First-principles data

strontium bismuth sulfide Sr3BiS4 in I4/mmm, neutral H_{i} defect, 32-atom host supercell, chemical potentials taken from the elemental phases
functional: r2SCAN+SOC
remark: doubtful: it includes the strain energy of another functional's geometry
formation enthalpy: 0.74 eV

intermetallic Ir2CuAl4 in R-3m, neutral V_{Cu} defect, 49-atom host supercell, chemical potentials taken from the elemental phases
functional: HSE
remark: doubtful: it includes the strain energy of another functional's geometry
formation enthalpy: 0.87 eV

intermetallic ZrV4W in F-43m, neutral v_{W} defect, 24-atom host supercell, chemical potentials taken from the elemental phases
functional: PET-OMAD-S (machine-learned potential)
formation enthalpy: 3.93 eV

Ta2BP in P63/mmc, neutral Ta vacancy, 32-atom cell, from the pure elements
functional: r2SCAN-L
remark: doubtful: it includes the strain energy of another functional's geometry
formation enthalpy: 5.32 eV